non-crystalline In–Ga–Zn oxide with [In]:[Ga]:[Zn] = 2:1:2, O atom (bonded to 2 In and 1 Ga; 3.66 Å from the defect) at an O vacancy holding one H (charge -1; as H on metal; the missing O was bonded to 2 In and 1 Ga; nearest metals Ga at 1.6 Å, In at 1.6 Å, In at 2.8 Å, Ga at 3.2 Å and Zn at 3.5 Å) by HSE06 on r2SCAN geometries (remark: such values missed their lab check; a learned potential made the glass; it may ionize in a larger cell; metals trap two of the electrons, and in HSE06 such forms are almost never as stable as charge +1) => nuclear quadrupole coupling constant C_Q of ¹⁷O 5.56 MHz
hydroxylated α-quartz SiO2(0001) (9.7 geminal silanols/nm²), etch step (*O)SiF3 + FNO(g) → *ONO + SiF4(g) (FNO breaking the last Si-O back bond; once the site has reacted with 1 HF), in-plane cell area of 1.44 nm² by transition-state theory on HSE06-D3(BJ)//r2SCAN+rVV10 with a ωB97M-V cluster correction (remark: r2SCAN+rVV10 missed its lab check on barriers; a lower path may exist) => log10 reaction rate (s⁻¹ per free site, from gas, 1 Torr, 25 °C) -17.0, log10 reaction rate (s⁻¹ per free site, from gas, 1 Torr, 250 °C) -9.5, log10 reaction rate (s⁻¹ per free site, from gas, 1 Torr, 600 °C) -5.4, log10(k/s⁻¹) at 25 °C, from an intermediate -7.1, log10(k/s⁻¹) at 250 °C, from an intermediate 1.6
non-crystalline In–Ga–Zn oxide with [In]:[Ga]:[Zn] = 2:1:3, O atom (bonded to 2 In and 2 Zn; 2.68 Å from the defect) at an O vacancy (charge +2; the missing O was bonded to 2 In and 2 Zn; nearest metals In at 2.4 Å, In at 2.4 Å, Zn at 2.6 Å, Zn at 3.4 Å and Zn at 3.5 Å) by LAK on r2SCAN geometries (remark: such values missed their lab check; a learned potential made the glass) => nuclear quadrupole coupling constant C_Q of ¹⁷O -1.61 MHz
wurtzite GaN (P63mc), F on N's site next to Sc on Ga's site, charge 0, atom: N with 3 Ga at 1.91 to 1.95 Å and 1 Sc at 2.09 Å, 2.1 Å from the defect by r²SCAN => N Bader charge q (ground state) -1.64 e, shift in the QTAIM atomic charge of N from its value in the defect-free crystal -0.03 e
α-Al2O3, Sc at the Al position, charge -1, spin 1/2, about C1 symmetry, nucleus: O with 4 Al at 1.85 to 1.97 Å, 3.32 Å from the atom with the most spin, mean of 2 alike by HSE06 => ¹⁷O HFC principal value A_ii (lowest in magnitude) -15.8 MHz, intermediate-magnitude principal value of the ¹⁷O hyperfine tensor -15.9 MHz, largest-magnitude principal value of the ¹⁷O hyperfine tensor -19.3 MHz, A_iso^core(¹⁷O) 0.43 MHz
V_O + S near the interface of a-HfO2 on a-InGaZnO4, z = 0.0 Å into amorphous HfO2, with z = 0 at interface 1 by TASK (remark: one site in one model; a metastable level in HSE06; the glass itself may hold the carrier; includes a wider rearrangement of the stack; the same calculation in HSE06 missed its lab check) => thermodynamic transition level ε(+4/+3) relative to the valence band maximum of amorphous InGaZnO4 1.89 eV, thermodynamic transition level ε(+3/+2) relative to the valence band maximum of amorphous InGaZnO4 0.74 eV, thermodynamic transition level ε(+2/+1) relative to the valence band maximum of amorphous InGaZnO4 1.93 eV
the transition state of the gas-phase ligand exchange IrCl(CO)3 + SiH3N(CH3)2 → Ir(N(CH3)2)(CO)3 + SiH3Cl, singlet path by ωB97X-D3(BJ) => interatomic distance R(Si-Cl) of the incipient bond 2.07 Å, Mayer bond order (MBO) of the Si–Cl bond being formed 1.05
reaction Ir(Me-amd)(CO)2* → Ir(Me-amd)(CO)* + CO* on Ir(111) precovered with 11.2 Al per nm², 1.61 nm² cell, Me-amd: N,N'-dimethylacetamidinate by r2SCAN+rVV10//rev-vdW-DF2 (remark: the same calculation in rev-vdW-DF2 missed its lab check on clean surfaces' barriers; the barrier may be far too high, as the path may not begin at the reactant's lowest pose; the surface itself rearranges; the search may have missed a lower arrangement of the layer; it binds differently on the clean surface) => change in transition-state energy from the clean surface, with both energies relative to the gas 1.25 eV
Ru(10-11) slab with a single Ag-for-Ru substitution at 0.3 Å depth by rev-vdW-DF2 => height h of Ag above the top atoms of the bare surface 0.13 Å, Ag off-centering distance 0.44 Å, shortest Ag–Ru distance 2.67 Å, AIM atomic charge q_Ag -0.12 e, greatest distance moved by a host atom 0.10 Å
AlRu (Pm-3m, No. 221), vacancy-assisted Ir migration, on the Ru sublattice, in a pair with one Ru vacancy by r²SCAN => Bader charge of Ir in the lowest-energy configuration -2.82 e, μ(Ir) in the lowest-energy state 0 Bohr magnetons, relaxation volume Ω_rel of the lowest-energy state -1.7 Å^3, d_min(Ir-Al) in the lowest-energy configuration 2.59 Å, d_min(Ir-Ru) in the lowest-energy configuration 2.96 Å
CH4 adsorbate on a clean TiO2(001) substrate (anatase phase), non-dissociative adsorption, θ = 0.78 nm⁻² by rev-vdW-DF2//r2SCAN+rVV10 (remark: the real surface's reconstruction is left out; the surface is metastable, as it has a lower form) => adsorption energy (negative if bound) -0.14 eV
monoclinic HfO2 (P21/c), W on Hf's site next to interstitial H, charge -1, spin 1, about C1 symmetry, nucleus: O with 3 Hf at 2.15 to 2.19 Å and 1 W at 2.28 Å, 2.28 Å from the atom with the most spin by PBEsol on HSE06 geometries => isotropic ¹⁷O HFCC -6.73 MHz, A_dip(¹⁷O) (A∥ = A_iso + 2A_dip) -2.88 MHz, ¹⁷O quadrupole coupling constant -0.76 MHz, net spin within the atom's Voronoi cell 0.065 electrons